Relaxed structures from a DFT study of Ga on Si's site next to a vacancy of Si in Si (Fd-3m)

They can include metastable forms and reference structures, such as a clean host or a free molecule. Learned potentials proposed many of the starting structures, and made any amorphous part.

A periodic cell (GaSi254, net moment 1 μB), relaxed in HSE06:
255
Lattice="-10.8781 10.8781 10.8781 10.8781 -10.8781 10.8781 10.8781 10.8781 -10.8781" pbc="T T T"
Si 10.826 8.135 -8.135
Si 9.481 6.78 -6.781
Si 14.866 6.772 -6.773
Si 12.237 9.482 -6.837
Si 9.518 12.229 -6.806
Si 5.435 5.436 -5.436
Si 10.864 5.433 -5.433
Si 16.303 5.444 -5.445
Si 13.559 8.15 -5.417
Si 8.14 8.157 -5.43
Si 4.079 4.074 -4.075
Si 9.511 4.073 -4.073
Si 14.955 4.078 -4.078
Si 6.788 6.796 -4.07
Si 12.211 6.794 -4.06
Si 4.076 9.519 -4.074
Si 9.523 9.513 -4.092
Si 6.797 12.236 -4.085
Si 4.079 15.011 -4.024
Si 5.444 2.715 -2.715
Si 10.883 2.719 -2.72
Si 16.314 2.719 -2.719
Si 2.717 5.433 -2.716
Si 8.155 5.438 -2.716
Si 13.595 5.44 -2.719
Si 5.432 8.157 -2.712
Si 10.863 8.158 -2.708
Si 2.72 10.882 -2.713
Si 8.162 10.878 -2.728
Si 5.439 13.597 -2.723
Si 2.731 16.407 -2.63
Si 9.529 1.359 -1.36
Si 14.955 1.36 -1.36
Si 20.368 1.372 -1.372
Si 1.358 4.069 -1.358
Si 6.8 4.077 -1.356
Si 12.24 4.08 -1.357
Si 4.075 6.794 -1.354
Si 9.509 6.799 -1.351
Si 1.361 9.518 -1.355
Si 6.801 9.518 -1.362
Si 4.08 12.243 -1.356
Si 6.79 14.958 -1.372
Si 4.093 1.347 -1.347
Si 1.366 14.981 -1.344
Si 5.47 0.002 -0.003
Si 10.888 -0.001 0.001
Si 16.312 -0.001 0.001
Si 21.714 0.015 -0.015
Si 2.72 2.702 -0.004
Si 8.174 2.724 -0.006
Si 13.6 2.721 0.002
Si 19.023 2.726 -0.002
Si 5.437 5.433 0.003
Si 10.882 5.444 0.001
Si 2.719 8.156 0.006
Si 8.153 8.158 0.007
Si 5.443 10.88 -0.001
Si 10.875 10.879 -0.001
Si 2.721 13.606 0.006
Si 0.011 16.344 0.009
Si 5.432 16.319 -0.011
Si 1.383 1.294 1.334
Si 9.529 -1.36 1.36
Si 14.953 -1.361 1.36
Si 20.383 -1.362 1.362
Si 6.818 1.358 1.352
Si 12.243 1.364 1.364
Si 17.668 1.363 1.361
Si -1.345 4.056 1.357
Si 4.078 4.064 1.355
Si 9.528 4.084 1.364
Si 14.957 4.084 1.363
Si 1.357 6.793 1.361
Si 6.797 6.794 1.365
Si 12.241 6.804 1.362
Si -1.361 9.516 1.36
Si 4.085 9.517 1.361
Si 9.517 9.518 1.362
Si 1.357 12.239 1.357
Si 6.801 12.241 1.359
Si -1.355 14.97 1.364
Si 4.076 14.968 1.367
Si 1.359 17.714 1.396
Si 2.745 -0.27 2.487
Si 10.887 -2.719 2.718
Si 16.31 -2.721 2.721
Si 8.195 0.029 2.717
Si 13.6 0.009 2.73
Si 19.025 -0.001 2.718
Si 0.025 2.678 2.71
Si 5.435 2.688 2.702
Si 10.897 2.737 2.727
Si 16.313 2.725 2.726
Si -2.71 5.425 2.72
Si 2.722 5.428 2.713
Si 8.156 5.43 2.723
Si 13.603 5.449 2.725
Si -0.003 8.154 2.721
Si 5.444 8.156 2.724
Si 10.875 8.157 2.724
Si 2.72 10.879 2.714
Si 8.159 10.88 2.721
Si -0.015 13.586 2.719
Si 5.438 13.602 2.717
Si 2.681 16.295 2.728
Ga 5.566 -2.853 2.853
Si 4.071 1.207 3.933
Si 9.518 -4.073 4.073
Si 14.954 -4.082 4.082
Si 12.241 -1.357 4.084
Si 17.667 -1.36 4.08
Si 6.836 -1.277 4.096
Si 9.543 1.38 4.081
Si 14.954 1.38 4.1
Si -4.081 4.081 4.086
Si 1.367 4.053 4.064
Si 6.79 4.059 4.073
Si 12.249 4.097 4.092
Si -1.36 6.79 4.083
Si 4.082 6.79 4.073
Si 9.518 6.795 4.087
Si -4.081 9.513 4.084
Si 1.363 9.515 4.073
Si 6.806 9.517 4.087
Si 12.235 9.516 4.085
Si -1.369 12.228 4.079
Si 4.077 12.24 4.075
Si 1.333 14.938 4.083
Si 2.731 2.629 5.349
Si 10.874 -5.436 5.436
Si 8.163 -2.706 5.432
Si 13.597 -2.721 5.444
Si 0.011 -0.009 5.412
Si 5.432 0.01 5.436
Si 10.886 0.009 5.445
Si 16.311 0.001 5.441
Si -2.718 2.716 5.435
Si 8.162 2.72 5.439
Si 0.007 5.422 5.429
Si 5.44 5.425 5.43
Si -2.722 8.154 5.448
Si 2.725 8.153 5.429
Si -5.441 10.874 5.445
Si 0.004 10.876 5.433
Si 5.435 10.878 5.434
Si -2.724 13.594 5.44
Si 2.717 13.597 5.438
Si 13.602 2.756 5.475
Si -5.438 5.447 5.452
Si 10.885 5.449 5.456
Si 8.168 8.157 5.453
Si 4.079 4.024 6.745
Si 9.514 -6.795 6.794
Si 6.794 -4.07 6.784
Si 12.237 -4.083 6.801
Si 4.076 -1.367 6.788
Si 9.526 -1.356 6.802
Si 1.366 1.344 6.775
Si 6.79 1.371 6.798
Si 12.242 1.371 6.81
Si -1.358 4.075 6.794
Si 9.52 4.084 6.803
Si -4.088 6.805 6.819
Si 1.371 6.785 6.781
Si 6.797 6.792 6.797
Si 12.246 6.814 6.824
Si -6.8 9.523 6.814
Si -1.35 9.514 6.794
Si 4.078 9.515 6.794
Si 9.533 9.521 6.822
Si -4.078 12.234 6.801
Si 1.361 12.235 6.797
Si 6.792 12.242 6.79
Si 8.152 -5.433 8.149
Si 0.006 2.71 8.143
Si 2.724 5.403 8.122
Si 0.019 8.151 8.141
Si 10.869 -8.157 8.156
Si 5.438 -2.717 8.154
Si 10.881 -2.721 8.163
Si 2.721 -0.006 8.15
Si 8.156 0.004 8.152
Si 5.439 2.723 8.159
Si 10.884 2.735 8.168
Si -2.716 5.438 8.158
Si 8.16 5.443 8.162
Si -5.444 8.176 8.19
Si 5.435 8.152 8.153
Si 10.903 8.168 8.199
Si -8.158 10.881 8.176
Si -2.705 10.883 8.154
Si 2.721 10.875 8.156
Si 8.145 10.879 8.151
Si 6.792 -6.79 9.514
Si 4.077 -4.075 9.516
Si 9.517 -4.083 9.516
Si 1.357 -1.358 9.516
Si 6.801 -1.359 9.515
Si -1.36 1.361 9.512
Si 4.08 1.356 9.513
Si 9.518 1.366 9.517
Si 1.364 4.068 9.507
Si 6.797 4.084 9.52
Si -1.335 6.796 9.498
Si 4.075 6.778 9.498
Si 9.518 6.806 9.526
Si -4.06 9.526 9.52
Si 1.365 9.514 9.514
Si 6.79 9.517 9.515
Si -9.495 9.544 9.583
Si -6.807 6.945 9.671
Si -2.683 8.161 10.849
Si 5.435 -5.435 10.878
Si 10.877 -5.446 10.877
Si 2.72 -2.714 10.877
Si 8.159 -2.722 10.876
Si 5.443 0.001 10.876
Si 10.875 0.001 10.877
Si -2.722 2.726 10.874
Si 2.72 2.713 10.874
Si 8.162 2.728 10.878
Si 0.008 5.433 10.869
Si 5.433 5.437 10.877
Si 2.722 8.147 10.869
Si 8.147 8.16 10.879
Si -8.134 8.391 11.148
Si 6.806 -4.087 12.238
Si 4.085 -1.361 12.239
Si 1.361 1.355 12.238
Si 6.801 1.362 12.238
Si -1.352 4.076 12.234
Si 4.076 4.074 12.237
Si -4.042 6.782 12.155
Si 1.363 6.794 12.235
Si 6.789 6.797 12.238
Si 5.444 -2.725 13.6
Si 2.719 -0.007 13.6
Si 8.153 -0.007 13.598
Si 0.003 2.715 13.598
Si 5.432 2.711 13.599
Si -2.715 5.446 13.584
Si 2.719 5.434 13.599
Si 8.14 5.43 13.599
Si -4.085 4.093 14.948
Si 4.082 -4.073 14.966
Si -1.361 1.362 14.961
Si 4.075 1.353 14.962
Si 1.358 4.077 14.96
Si 6.788 4.07 14.96
Si 2.722 -2.714 16.328
Si -0.001 0.001 16.324
Si -2.726 2.728 16.31
Si 2.717 2.716 16.323
Si 1.358 1.358 17.687

A periodic cell (GaSi254, charge -1, net moment 2 μB), relaxed in r2SCAN:
255
Lattice="-10.8885 10.8885 10.8885 10.8885 -10.8885 10.8885 10.8885 10.8885 -10.8885" pbc="T T T"
Si 9.54 9.526 -9.526
Si 10.904 8.165 -8.165
Si 8.172 10.885 -8.17
Si 9.533 6.808 -6.808
Si 14.885 6.806 -6.806
Si 6.808 9.525 -6.808
Si 16.308 5.465 -5.465
Si 5.442 5.435 -5.436
Si 10.883 5.441 -5.442
Si 8.168 8.163 -5.445
Si 13.576 8.17 -5.43
Si 4.085 4.068 -4.068
Si 9.523 4.08 -4.081
Si 14.969 4.088 -4.089
Si 6.805 6.803 -4.082
Si 12.231 6.807 -4.069
Si 4.082 9.525 -4.083
Si 9.534 9.527 -4.09
Si 6.807 12.242 -4.092
Si 4.082 14.978 -4.076
Si 5.435 2.694 -2.694
Si 10.882 2.718 -2.718
Si 16.332 2.725 -2.726
Si 2.718 5.437 -2.72
Si 8.16 5.438 -2.717
Si 13.605 5.444 -2.722
Si 5.443 8.163 -2.721
Si 10.875 8.164 -2.712
Si 2.722 10.888 -2.721
Si 8.169 10.885 -2.727
Si 5.445 13.6 -2.735
Si 2.73 16.349 -2.707
Si 9.517 1.357 -1.358
Si 14.972 1.362 -1.362
Si 1.367 4.069 -1.354
Si 6.8 4.073 -1.357
Si 12.246 4.081 -1.36
Si 4.081 6.801 -1.361
Si 9.518 6.802 -1.354
Si 6.805 9.526 -1.362
Si 4.083 12.25 -1.361
Si 1.364 14.981 -1.358
Si 6.802 14.957 -1.378
Si 4.104 1.307 -1.307
Si 0.023 -0.005 0.005
Si 10.883 -0.002 0.002
Si 16.334 0 0
Si 2.726 2.698 0.005
Si 8.149 2.706 0.008
Si 13.61 2.721 0.001
Si 5.44 5.437 0.003
Si 10.883 5.441 0.003
Si 2.721 8.164 0
Si 8.161 8.165 0.006
Si 0 10.888 0.001
Si 5.444 10.889 0
Si 2.723 13.615 0.002
Si 0.015 16.349 0.008
Si 5.44 16.318 -0.034
Si 5.357 -0.114 0.114
Si 6.771 1.327 1.347
Si 1.395 17.728 1.346
Si 9.518 -1.361 1.361
Si 14.972 -1.362 1.362
Si 1.415 1.306 1.384
Si 12.248 1.361 1.361
Si 17.697 1.36 1.36
Si -1.347 4.068 1.363
Si 4.083 4.07 1.362
Si 9.52 4.076 1.361
Si 14.973 4.083 1.361
Si 1.361 6.801 1.36
Si 6.802 6.801 1.363
Si 12.248 6.804 1.362
Si -1.362 9.525 1.361
Si 4.083 9.526 1.362
Si 9.527 9.527 1.363
Si 1.36 12.25 1.361
Si 6.805 12.251 1.362
Si -1.355 14.978 1.361
Si 4.082 14.98 1.361
Si 2.837 -0.116 2.634
Si 10.883 -2.719 2.719
Si 16.333 -2.725 2.725
Si 8.181 0.033 2.719
Si 13.609 0 2.723
Si 0.027 2.694 2.713
Si 5.444 2.706 2.724
Si 10.898 2.735 2.724
Si 16.335 2.721 2.721
Si -2.714 5.435 2.72
Si 2.724 5.437 2.719
Si 8.165 5.441 2.725
Si 13.615 5.449 2.723
Si 0 8.163 2.722
Si 5.446 8.165 2.725
Si 10.889 8.167 2.725
Si 2.721 10.889 2.723
Si 8.167 10.89 2.724
Si -0.014 13.6 2.724
Si 5.44 13.615 2.719
Si -2.72 16.333 2.725
Si 2.687 16.318 2.719
Ga 5.502 -2.781 2.78
Si 1.395 -1.346 4.049
Si 4.067 1.326 4.049
Si 9.508 -4.073 4.073
Si 14.971 -4.088 4.088
Si 12.247 -1.362 4.084
Si 6.804 -1.275 4.082
Si -1.352 1.357 4.079
Si 9.541 1.378 4.081
Si 14.972 1.362 4.084
Si -4.082 4.082 4.084
Si 1.364 4.073 4.079
Si 6.802 4.076 4.08
Si 12.256 4.092 4.086
Si -1.361 6.803 4.084
Si 4.085 6.801 4.08
Si 9.527 6.804 4.085
Si -4.087 9.525 4.087
Si 1.36 9.526 4.084
Si 6.809 9.527 4.088
Si -1.371 12.242 4.086
Si 4.083 12.251 4.084
Si -4.083 14.971 4.086
Si 1.343 14.957 4.081
Si 10.875 -5.437 5.437
Si 8.145 -2.698 5.423
Si 13.608 -2.725 5.445
Si 0.015 -0.009 5.427
Si 10.888 0.004 5.444
Si 16.333 -0.006 5.439
Si -2.717 2.717 5.439
Si 2.73 2.706 5.427
Si 8.168 2.726 5.447
Si 13.613 2.726 5.447
Si -5.442 5.444 5.447
Si 0.004 5.438 5.439
Si 5.446 5.441 5.444
Si 10.892 5.45 5.45
Si -2.723 8.163 5.447
Si 2.727 8.165 5.439
Si -0.005 10.885 5.447
Si 5.446 10.89 5.445
Si 2.717 13.61 5.444
Si 5.44 0.034 5.459
Si 8.174 8.168 5.453
Si -5.448 10.885 5.451
Si -2.729 13.606 5.45
Si 9.525 -6.804 6.803
Si 6.794 -4.073 6.787
Si 12.245 -4.087 6.804
Si 4.082 -1.361 6.796
Si 9.521 -1.36 6.8
Si 1.364 1.357 6.796
Si 6.802 1.378 6.819
Si 12.25 1.363 6.807
Si -1.359 4.08 6.801
Si 4.082 4.076 6.798
Si 9.529 4.087 6.808
Si -4.087 6.808 6.812
Si 1.368 6.802 6.796
Si 6.807 6.804 6.806
Si 12.253 6.809 6.815
Si -6.805 9.526 6.819
Si -1.369 9.527 6.812
Si 4.084 9.527 6.805
Si 9.542 9.525 6.82
Si -4.088 12.245 6.815
Si 1.358 12.248 6.807
Si 6.808 12.253 6.804
Si 10.888 -8.167 8.167
Si 8.158 -5.437 8.153
Si 5.44 -2.719 8.162
Si 10.884 -2.722 8.163
Si 2.723 -0.002 8.162
Si 8.165 0.004 8.167
Si 0.003 2.718 8.161
Si 5.445 2.735 8.177
Si 10.892 2.727 8.17
Si -2.72 5.441 8.162
Si 2.724 5.441 8.162
Si 8.171 5.45 8.171
Si -5.444 8.165 8.182
Si 0.01 8.165 8.153
Si 5.446 8.167 8.167
Si 10.916 8.175 8.194
Si -8.162 10.883 8.19
Si -2.74 10.88 8.182
Si 2.721 10.887 8.167
Si 8.172 10.891 8.168
Si 9.54 -9.535 9.534
Si 6.808 -6.805 9.523
Si 4.083 -4.084 9.526
Si 9.526 -4.087 9.523
Si 1.36 -1.362 9.526
Si 6.805 -1.362 9.526
Si 12.247 -1.363 9.526
Si -1.36 1.359 9.525
Si 4.083 1.361 9.526
Si 9.528 1.363 9.529
Si 1.362 4.081 9.525
Si 6.807 4.092 9.535
Si -1.348 6.807 9.51
Si 4.083 6.804 9.526
Si 9.536 6.809 9.531
Si 1.359 9.527 9.527
Si 6.809 9.528 9.528
Si -6.822 6.839 9.562
Si -9.474 9.504 9.582
Si -4.118 9.541 9.561
Si 8.172 -8.169 10.885
Si 10.89 -5.451 10.885
Si 5.446 -5.446 10.886
Si 2.721 -2.723 10.888
Si 8.167 -2.725 10.886
Si 0 -0.001 10.888
Si 5.444 0 10.888
Si -2.723 2.722 10.884
Si 2.722 2.721 10.888
Si 8.169 2.726 10.891
Si -0.001 5.444 10.884
Si 5.445 5.449 10.894
Si -2.708 8.169 10.855
Si 2.721 8.165 10.888
Si 8.172 8.169 10.891
Si -8.052 8.254 11.004
Si 6.809 -4.088 12.25
Si -1.367 4.088 12.248
Si -4.085 6.806 12.163
Si 4.083 -1.362 12.25
Si 1.359 1.362 12.251
Si 6.805 1.362 12.25
Si 4.082 4.083 12.251
Si 1.358 6.804 12.25
Si 6.808 6.808 12.252
Si 5.446 -2.725 13.611
Si 2.721 0 13.613
Si 8.161 -0.006 13.612
Si -0.004 2.725 13.61
Si 5.443 2.721 13.613
Si 2.719 5.443 13.613
Si -2.744 5.465 13.587
Si 4.085 -4.081 14.975
Si 1.361 -1.361 14.976
Si -1.363 1.365 14.976
Si 4.081 1.36 14.976
Si -4.095 4.102 14.961
Si 1.356 4.084 14.976
Si 2.724 -2.719 16.339
Si 0.001 0.003 16.339
Si -2.73 2.735 16.325
Si 2.718 2.72 16.34
Si 1.367 1.354 17.707

A periodic cell (GaSi254, charge -1), relaxed in r2SCAN:
255
Lattice="-10.8885 10.8885 10.8885 10.8885 -10.8885 10.8885 10.8885 10.8885 -10.8885" pbc="T T T"
Si 9.536 9.527 -9.524
Si 10.903 8.175 -8.158
Si 8.176 10.883 -8.156
Si 9.548 6.82 -6.79
Si 14.967 6.803 -6.793
Si 6.831 9.523 -6.778
Si 5.454 5.458 -5.439
Si 10.899 5.454 -5.423
Si 8.212 8.173 -5.398
Si 5.447 10.881 -5.437
Si 8.164 13.61 -5.446
Si 4.085 4.098 -4.08
Si 9.529 4.083 -4.081
Si 14.972 4.093 -4.061
Si 6.818 6.813 -4.07
Si 4.082 9.525 -4.073
Si 6.808 12.245 -4.083
Si 12.266 6.813 -4.05
Si 9.597 9.524 -4.012
Si 2.718 5.452 -2.717
Si 8.183 5.452 -2.712
Si 13.622 5.463 -2.679
Si 5.449 8.169 -2.711
Si 2.716 10.879 -2.708
Si 8.175 10.888 -2.719
Si 5.444 13.61 -2.726
Si 2.721 16.318 -2.716
Si 11.004 8.183 -2.605
Si 17.708 4.044 -1.376
Si 6.81 4.081 -1.366
Si 12.253 4.075 -1.356
Si 4.081 6.809 -1.353
Si 6.814 9.529 -1.353
Si 4.081 12.25 -1.359
Si 1.359 14.965 -1.354
Si 9.557 6.81 -1.344
Si 1.347 9.524 -1.349
Si 5.44 0.003 -0.005
Si 2.717 2.725 -0.004
Si 8.166 2.718 -0.001
Si 13.61 2.704 0
Si 19.065 2.702 -0.004
Si 5.444 5.44 -0.001
Si 10.905 5.436 0.01
Si 16.35 5.387 -0.02
Si 2.715 8.167 0.009
Si 8.181 8.168 0.008
Si 5.447 10.893 0.002
Si 2.717 13.606 0.007
Si 0.008 16.343 0.003
Si 5.444 16.329 -0.002
Si 4.08 -1.354 1.363
Si 12.245 1.346 1.36
Si 17.7 1.348 1.363
Si 1.354 1.368 1.363
Si 6.801 1.36 1.362
Si 4.079 4.082 1.362
Si 9.531 4.076 1.365
Si 14.968 4.061 1.363
Si 1.348 6.802 1.365
Si 6.809 6.802 1.358
Si 12.28 6.771 1.392
Si 4.08 9.534 1.362
Si 9.551 9.523 1.368
Si 1.348 12.249 1.364
Si 6.812 12.253 1.362
Si -1.357 14.989 1.359
Si 4.081 14.971 1.364
Si 1.37 17.701 1.363
Si 5.434 -2.722 2.728
Si 10.879 -2.72 2.726
Si 16.344 -2.718 2.735
Si 2.718 0.007 2.729
Si 8.151 -0.01 2.727
Si 13.606 -0.009 2.726
Si -0.014 2.731 2.725
Si 5.436 2.717 2.726
Si 10.871 2.693 2.725
Si 16.331 2.704 2.721
Si 2.714 5.441 2.725
Si 8.158 5.429 2.722
Si 10.885 8.124 2.726
Si -0.023 8.171 2.711
Si 5.445 8.168 2.714
Si 2.715 10.895 2.724
Si 8.179 10.887 2.716
Si -0.019 13.608 2.724
Si 5.447 13.614 2.726
Si 2.719 16.33 2.729
Si -2.701 16.358 2.729
Si 13.576 5.369 2.754
Si 14.938 6.782 4.04
Si 12.282 9.454 4.049
Si 9.518 -4.078 4.093
Si 14.972 -4.075 4.09
Si 1.371 -1.358 4.099
Si 6.792 -1.365 4.096
Si 12.239 -1.362 4.093
Si 9.511 1.345 4.09
Si 14.971 1.346 4.087
Si -1.353 1.356 4.097
Si 4.079 1.36 4.096
Si 12.225 4.028 4.107
Si 1.352 4.08 4.092
Si 6.797 4.076 4.085
Si 17.686 4.077 4.077
Si -1.397 6.814 4.064
Si 4.08 6.811 4.074
Si 9.517 6.783 4.083
Si 1.345 9.53 4.072
Si 6.811 9.526 4.074
Si -1.402 12.234 4.063
Si 4.081 12.256 4.088
Si -4.065 15.003 4.081
Si 1.352 14.969 4.09
Si -2.841 8.185 5.326
Si 10.89 -5.443 5.442
Si 10.882 5.428 5.449
Si 16.319 5.443 5.419
Si -0.023 5.454 5.432
Si 5.44 5.453 5.437
Si 13.605 8.125 5.445
Si 2.712 8.174 5.429
Si 8.17 8.165 5.438
Si -0.027 10.89 5.425
Si 5.445 10.883 5.435
Si -2.726 13.616 5.439
Si 5.446 -5.439 5.462
Si 2.732 -2.717 5.467
Si 8.156 -2.721 5.462
Si 13.606 -2.72 5.452
Si 0.018 0.002 5.471
Si 5.437 0 5.465
Si 10.871 -0.009 5.461
Si 2.719 2.719 5.464
Si 8.157 2.716 5.451
Si 13.606 2.693 5.46
Si 2.718 13.618 5.455
Si -1.433 9.524 6.735
Si 6.793 -4.071 6.836
Si 12.239 -4.078 6.813
Si 4.087 -1.361 6.842
Si 9.498 -1.352 6.834
Si 1.382 1.344 6.848
Si 12.242 1.346 6.821
Si 6.798 1.368 6.821
Si -1.364 4.083 6.803
Si 4.084 4.097 6.803
Si 9.52 4.078 6.811
Si 14.967 4.08 6.796
Si -4.102 6.811 6.772
Si 1.345 6.819 6.784
Si 6.805 6.811 6.8
Si 12.249 6.784 6.814
Si 4.079 9.526 6.796
Si 9.547 9.529 6.784
Si -4.081 12.236 6.789
Si 1.347 12.243 6.796
Si 6.813 12.24 6.791
Si -2.734 5.453 8.147
Si 2.714 5.469 8.145
Si -5.454 8.168 8.149
Si -0.047 8.173 8.12
Si 8.165 -5.451 8.167
Si 5.45 -2.702 8.223
Si 10.87 -2.721 8.175
Si 2.764 0.004 8.239
Si 8.12 -0.005 8.211
Si 0.005 2.727 8.169
Si 5.44 2.741 8.172
Si 10.882 2.716 8.174
Si 8.166 5.455 8.165
Si 5.442 8.17 8.161
Si 10.893 8.165 8.161
Si -2.727 10.888 8.157
Si 2.711 10.883 8.156
Si 8.179 10.883 8.153
Si -5.442 13.607 8.153
Si 0 13.608 8.167
Si 5.447 13.59 8.155
Si 12.241 -6.802 9.525
Si 9.497 -4.071 9.538
Si -1.346 1.347 9.524
Si 9.511 1.368 9.533
Si -4.08 4.082 9.521
Si 1.363 4.113 9.509
Si 6.808 4.101 9.523
Si -6.803 6.802 9.522
Si -1.376 6.812 9.513
Si 4.078 6.813 9.522
Si 9.532 6.812 9.526
Si -9.519 9.526 9.52
Si -4.093 9.528 9.517
Si 1.333 9.523 9.501
Si 6.813 9.526 9.519
Si -1.363 12.244 9.524
Si 4.08 12.236 9.521
Si -6.808 12.253 9.52
Si 4.106 -4.072 9.599
Si 6.705 -1.277 9.628
Si 4.148 1.368 9.571
Si 1.558 -1.389 9.73
Si 2.735 2.76 10.845
Si 10.871 -5.439 10.886
Si 8.111 -2.702 10.88
Si 0.028 -0.01 10.887
Si 10.868 0 10.894
Si -2.709 2.719 10.885
Si 8.165 2.745 10.891
Si -0.007 5.458 10.877
Si 5.443 5.456 10.888
Si -8.158 8.168 10.886
Si -2.734 8.169 10.882
Si 2.708 8.171 10.876
Si 8.17 8.17 10.889
Si -10.88 10.883 10.886
Si -0.008 10.881 10.885
Si 5.447 10.881 10.885
Si 5.254 -0.053 11.092
Si 3.014 -2.745 11.244
Si 9.502 -6.793 12.248
Si 6.728 -4.066 12.222
Si 9.491 -1.361 12.245
Si 1.359 1.412 12.172
Si 6.77 1.376 12.186
Si -1.365 4.097 12.247
Si 4.083 4.096 12.25
Si 1.353 6.813 12.248
Si -1.373 9.525 12.25
Si 4.082 9.524 12.249
Si -4.092 6.809 12.251
Si 6.809 6.813 12.253
Si 5.081 -2.725 13.301
Si 8.118 -5.421 13.596
Si 8.097 0.007 13.57
Si 0.013 2.734 13.591
Si 5.489 2.761 13.597
Si -2.729 5.452 13.613
Si 2.725 5.458 13.607
Ga 2.681 0.123 13.653
Si 6.602 -1.385 14.771
Si -1.337 1.358 14.955
Si 4.161 1.414 14.974
Si -4.082 4.087 14.98
Si 1.367 4.091 14.965
Si 0.039 -0.019 16.292
Si 5.446 -0.009 16.304
Si -2.708 2.715 16.322
Si 2.74 2.735 16.319
Si 4.075 -1.365 17.668
Si 1.376 1.358 17.668
Si -1.359 4.082 17.69
Si 2.727 -0.002 19.041
Si 0.009 2.715 19.039
Si -1.348 1.351 20.407
